Computed values

We ran PET-MAD-S 1.6 (machine-learned potential) on ordered In0.75Al0.25As0.5P0.25Sb0.25 [Amm2] and found that its energy of mixing from In3AlP3Sb and In3AlAs3Sb in the Amm2 structure is 0.830 meV/atom.